DFT results

Crystal  Case  Method  Remark  Result
Ru self-adatom on Ru(0001) in the presence of 0.25 ML N  -  RPBE  not checked against measurements; functionals disagree on its spin; the added element's arrangement is assumed  hopping barrier along the easiest diffusion direction 0.260 eV
a-In–Ga–Zn–O with cation ratio In:Ga:Zn = 2:3:1  O atom (neighbours Ga at 1.85 Å (which has 4 O), Ga at 1.91 Å (4 O), In at 2.29 Å (5 O); 1.82 Å from the defect) at an O vacancy (charge +2; the missing O was bonded to 1 In, 2 Ga and 1 Zn; nearest metals Ga at 1.9 Å, Ga at 2.2 Å, Zn at 2.3 Å, In at 2.7 Å and Ga at 3.0 Å)  LAK ΔSCF on r2SCAN geometries  not checked against measurements; a learned potential made the glass; without the cell's charged background, about 0.2 eV higher per unit of positive charge  ΔE_B(O 1s) with respect to the pristine-film O average 0.81 eV